PW6B95-D3(BJ)//ωB97X-D3(BJ) predicts that gaseous Mo(NHSi(NH2)3)(N(CH3)2)3 (remark: a ground state's spin is unsure) has a singlet–triplet splitting E(T) − E(S) of 10.6 kJ mol⁻¹.